MgMoN<sub>2</sub> in P6<sub>3</sub>/mmc, Au replacing Mo (AuMo), site fraction 1/8 | WC (remark: doubtful) | net spin magnetisation per cell 0.206 μ_B | highest spin magnetic moment among all atomic sites 0.043 μ_B
wolframite-type NiMoO4 in P2/c, Cr substituting for Ni, 1 in 4 | DFT (PBEsol) (remark: not the ground state) | net spin magnetisation per cell 8 μ_B | highest spin magnetic moment among all atomic sites 2.325 μ_B
MgAl2O4 in Cmcm, Fe substituting for Mg, 1 in 6 | TASK | net spin magnetisation per cell 3.959 μ_B | highest spin magnetic moment among all atomic sites 3.691 μ_B
stannite-type copper zinc germanium selenide, Re replacing Ge (ReGe), site fraction 1/4 | DFT (r2SCAN) | net spin magnetisation per cell 1.074 μ_B | highest spin magnetic moment among all atomic sites 0.580 μ_B
bridgmanite (MgSiO3) in Pnma, Cr substituting for Mg, 1 in 8 | DFT (r2SCAN) | net spin magnetisation per cell 4 μ_B | highest spin magnetic moment among all atomic sites 3.493 μ_B
nickel tantalate in P4<sub>2</sub>/mnm, Sc replacing Ni (ScNi), site fraction 1/4 | DFT (PBEsol) | net spin magnetisation per cell 5 μ_B | highest spin magnetic moment among all atomic sites 1.381 μ_B
Mg<sub>3</sub>WN<sub>4</sub> in Pmn2<sub>1</sub>, vanadium replacing W, site fraction 1/4 | AK13 | net spin magnetisation per cell 1 μ_B | highest spin magnetic moment among all atomic sites 0.258 μ_B
Ga4Al4As5Sb3 in P3m1, Sn substituting for Ga (site 2 of 4), 1 in 12 | DFT (PBEsol) (remark: doubtful) | net spin magnetisation per cell 0.249 μ_B | highest spin magnetic moment among all atomic sites 0.038 μ_B
indium monosulfide in Pnnm, Ti replacing In (TiIn), 25% Ti doping | DFT (PBEsol) | net spin magnetisation per cell 0.976 μ_B | highest spin magnetic moment among all atomic sites 0.621 μ_B
NaAg<sub>2</sub>BiBr<sub>6</sub> in R3, Pt replacing Na (PtNa), site fraction 1/4 | hybrid DFT (HSE06) (remark: doubtful) | net spin magnetisation per cell 0.250 μ_B | highest spin magnetic moment among all atomic sites 0.208 μ_B
orthorhombic perovskite strontium stannate in Pnma, Bi replacing Sn (BiSn), site fraction 1/8 | MVS | net spin magnetisation per cell 0.928 μ_B | highest spin magnetic moment among all atomic sites 0.230 μ_B
K3NaP2O6F2 in P-3m1, neutral F interstitial, 42-atom cell | BEEF-vdW (remark: doubtful) | net spin magnetisation per cell 0.996 μ_B
ordered KNaS<sub>0.5</sub>Se<sub>0.5</sub> in P4mm, neutral interstitial H atom (H<sub>i</sub>), supercell size: 24 atoms | r2SCAN+D4 | net spin magnetisation per cell 1 μ_B | highest spin magnetic moment among all atomic sites 0.383 μ_B
Fr2LaAgBr6 in Fm-3m, neutral Br vacancy, 40-atom cell | DFT (PBEsol) | net spin magnetisation per cell 1 μ_B | highest spin magnetic moment among all atomic sites 0.276 μ_B
α-silicon nitride, Cd replacing Si (CdSi) (site 2 of 2), site fraction 1/12 | DFT (PBEsol) (remark: doubtful: the moment doesn't fit the electron count, so bands are partly filled on this k-mesh) | net spin magnetisation per cell 1.401 μ_B | highest spin magnetic moment among all atomic sites 0.282 μ_B
Sc7CoCl12 in R-3, Zr substituting for Sc (next to 5 Cl and 1 Co), 1 in 14 | vdW-DF2 | net spin magnetisation per cell 0.999 μ_B | highest spin magnetic moment among all atomic sites 0.466 μ_B